1. β-Si3N4(0001) slab with 6.0 F and 6.0 NH per nm² on its surface, C atom (bonded to 3 H and C; 2.6 Å above the adsorbate-free surface's top heavy atom; one of 2 alike) of intact adsorbed AlEt3, adsorption density 0.67 nm⁻²: PBEsol ΔSCF on r2SCAN+rVV10 geometries (remark: not checked against measurements; at best metastable, as a reacted form is lower) core-level C 1s binding-energy shift (relative to C bonded to 3 H and C in gaseous AlEt3) -1.19 eV
2. TiAl3 in I4/mmm, Ru migration by the vacancy mechanism, starting from Ru on Al's site and a vacancy of Al, whose lowest pair has Ru moved to Ti's site: RPBE on r2SCAN geometries (remark: the same calculation in r2SCAN missed its lab check; an upper bound) activation energy of diffusion at a fixed vacancy concentration 0.74 eV
3. h-boron nitride, point defect C_{N}, net spin moment: 1 μB for charge 0, 0 μB for charge -1: r2SCAN (remark: such values missed their lab check) relaxation energy (charge 0, from the geometry of charge -1) 0.38 eV, Huang Rhys factor (charge 0, from the geometry of charge -1) 2.9, effective phonon energy (charge 0, along the 0/-1 configuration coordinate) 117 meV, relaxation energy (charge -1, from the geometry of charge 0) 0.39 eV, Huang Rhys factor (charge -1, from the geometry of charge 0) 2.9, effective phonon energy (charge -1, along the 0/-1 configuration coordinate) 121 meV
4. gaseous NHtBu, name: tert-butylaminyl radical: G0W0@ωB97X-D3(BJ)//ωB97X-D3(BJ) (remark: not checked against measurements) binding energy of occupied level 1 (counted from the highest, with levels of like energy grouped) 10.2 eV, binding energy of occupied level 2 (counted from the highest, with levels of like energy grouped) 10.8 eV, binding energy of occupied level 3 (counted from the highest, with levels of like energy grouped) 12.3 eV, binding energy of occupied level 4 (counted from the highest, with levels of like energy grouped) 12.7 eV, binding energy of occupied level 5 (counted from the highest, with levels of like energy grouped) 13.2 eV, binding energy of occupied level 6 (counted from the highest, with levels of like energy grouped) 13.4 eV
5. wurtzite GaN in P63mc, Ir on Ga's site, charge +1, spin 1/2, about Cs symmetry, nucleus: Ga with 4 N at 1.93 to 1.99 Å, 3.13 Å from the atom with the most spin, mean of 2 alike: HSE06 (remark: the isotropic part lacks core polarization) isotropic ⁶⁹Ga hyperfine coupling a -13.5 MHz, axial ⁶⁹Ga hyperfine coupling b (A∥ = a + 2b) 0.91 MHz
6. non-crystalline Ga-Zn oxide of metal composition Ga:Zn = 5:1, Ga atom (bonded to 5 O; 2.39 Å from the defect) at interstitial H (charge +1; as a hydroxyl; nearest metals Ga at 2.3 Å, Ga at 2.4 Å, Ga at 2.6 Å, Zn at 2.6 Å and Ga at 3.1 Å): r2SCAN (remark: not checked against measurements; a learned potential made the glass; without the cell's charged background, about 0.2 eV higher per unit of positive charge; with the core hole its sign may differ) initial-state Ga 1s binding-energy shift (relative to its element's mean in the defect-free film) 0.58 eV, initial-state Ga 1s binding-energy shift (relative to the same atom without the defect) 0.19 eV
7. otherwise uncovered AlAs(110), reaction H* + H* → H2(g) (recombinative desorption) at two top atoms that face each other across a trough (Al-H and As-H), 1.36 nm² surface cell: HSE06-D3(BJ)//r2SCAN+rVV10 (remark: its k-points omit Γ, so the gap may be too wide) lowest unoccupied level of the slab (after the step, with any gaseous product gone, relative to vacuum) -3.79 eV
8. non-crystalline In-Zn oxide of metal composition In:Zn = 5:1, In atom (bonded to 5 O; 3.43 Å from the defect) at an O vacancy holding one H (charge -1; as H on metal; the missing O was bonded to 3 In; nearest metals In at 1.8 Å, In at 2.1 Å, In at 2.4 Å, In at 3.4 Å and In at 3.6 Å): r2SCAN (remark: such values missed their lab check, which had only other elements; a learned potential made the glass; it may ionize in a larger cell; metals trap two of the electrons, and in HSE06 such forms are almost never as stable as charge +1) quadrupole coupling C_Q of ¹¹⁵In 230 MHz, field-gradient asymmetry η 0.35